When triclinic MoNb$_2$O$_8$ [No. 1] is calculated with HSE06, the magnetic moment per atom is 0.00 Bohr magnetons per atom. We ran r2SCAN on orthorhombic PtSc$_2$Si [No. 38] and found that its magnetic moment per atom is 0.00 Bohr magnetons per atom. When rhombohedral Al$_9$Eu$_5$ [No. 166] is calculated with r2SCAN (remark: the magnetic order is undecided), the magnetic moment per atom is 0.00 Bohr magnetons per atom. We ran r²SCAN+rVV10 on monoclinic ZrCuKTe$_3$ [No. 11] and found that its magnetic moment per atom is 0.00 Bohr magnetons per atom.